Compound & System & Theory & Remark & Nuclear quadrupole interaction constant C_Q(¹¹⁵In) [MHz] \\
\hline
low-density a-InGaZnO4 (ρ = 5.24 g/cm³) & In atom (bonded to 5 O; 3.75 Å from the defect) at an O vacancy (charge 0; the missing O was bonded to 2 Ga and 1 Zn; nearest metals Zn at 1.4 Å, Ga at 1.7 Å, Ga at 2.8 Å, Ga at 3.6 Å and In at 3.7 Å) & HSE06 on r2SCAN geometries & such values missed their lab check, which had only other elements; a learned potential made the glass & 233 \\